With r2SCAN+rVV10, we obtain for Hg3AsSe4Br (space group P63mc) a G of 14.8 GPa, a Young's modulus of 38.3 GPa, a negative ratio of transverse to axial strain of 0.29, a density of 7.22 g/cm³, a bulk modulus (K) of 26.6 GPa and an A^U of 1.1.

Calculations on Tl4Cu3F10 (space group I4/mmm) with r²SCAN yield a saturation magnetisation μ_0M_s of 0.14 T and a degree of spin polarisation at the Fermi energy of -100 %.